Simulation summary

the gas-phase reaction SiH3OCH(CH3)2 → CH3CHCH2 + SiH3OH by transition-state theory on ωB97M(2)//PBE0-D3(BJ) with Lindemann falloff (remark: the same calculation in ωB97M-V missed its lab check on main-group rates) => log10 of the rate constant in s⁻¹ (300 °C, in 100 Pa of N2) -9.6